First-principles data

formula; space group; case; lab value; method; result
monoclinic Ag₂CdSiSeTe₃; Cm, No. 8; -; -; PET-OMat-S (machine-learned potential); lowest optical phonon at the zone centre (negative if imaginary) 29.29 cm⁻¹
orthorhombic SrCaMgPAs; Cmc2₁, No. 36; -; -; MACE-MPA-0 (machine-learned potential); bulk modulus 47 GPa
β-Ga₂O₃; -; -2% equibiaxial strain in (001); unstrained Ga2O3 (β, C2/m): smallest direct gap 4.9 eV (ARPES); B3PW91; calculated smallest direct gap 4.676 eV
rock-salt LaO; Fm3̄m, No. 225; -1.5% equibiaxial strain in (001); -; TM; "density of states within about 0.2 eV of the Fermi level 0.481 states/eV per atom; mean Fermi velocity 7.321 10⁵ m/s; energy relative to the unstrained cell 7.999 meV/atom; mean in-plane stress, positive in tension -4.979 GPa"